Calculated properties

| Formula | Symmetry | System | Functional | Result |
|---|---|---|---|---|
| FeRh₄Co | Pmmm | neutral Fe antisite on the Rh site (next to 4 Fe and 8 Rh), 48-atom cell | DFT (r2SCAN) | density of states N(E) averaged over approximately EF ± 0.4 eV 1.066 states/eV per atom; spin polarisation near the Fermi level -2.71 %; total spin magnetic moment of the cell 9.59 Bohr magnetons; max. atomic spin moment ms 3.261 Bohr magnetons |
| TaW2Mo3 | P4/mmm | Sn substituting for Ta, 1 in 4 | DFT (PBEsol) | density of states N(E) averaged over approximately EF ± 0.4 eV 0.552 states/eV per atom |